DFT results

Calculations on one impact of a neutral 15 eV He atom on clean W(100) (incident along the normal, on a line that passes 1.08 Å from W at the top and 1.44 Å from W 1.5 Å below the top, slab at 0 K) with r2SCAN molecular dynamics (remark: not checked against measurements; one trajectory, not a mean) yield a N_broken (slab bonds, final) of 0.00.

With r2SCAN molecular dynamics, we obtain for one impact of a neutral 6.8 eV Xe atom on clean Pt(111) (incidence angle 30° from the surface normal, impact parameters 1.76 and 1.02 Å to two top-layer Pt atoms, slab at 0 K) (remark: not checked against measurements; one trajectory, not a mean) a N_broken (slab bonds, final) of 0.00.

Calculations on one impact of a neutral 50 eV Ar atom on bare monoclinic HfO2(-111) (incident along the normal, aimed at a point 0.1 Å from the highest Hf atom, on a line that passes 1.69 Å from O at the top and 0.10 Å from Hf 0.9 Å below the top, slab at 0 K) with r2SCAN molecular dynamics (remark: not checked against measurements; the pseudopotentials make the closest collision's repulsion too high; one trajectory, not a mean) yield a N_broken (slab bonds, final) of 0.00.